Simulation summary

Compound & Functional & Remark & Φ_Bn [eV] & Φ_Bp [eV] \\
\hline
I4/mcm Ta2Ni(211) on F-43m SiC(110) & r²SCAN+rVV10 with HSE06 band edges & this method failed a lab check: a barrier's change between two metals on one substrate & 0.42 & 1.80 \\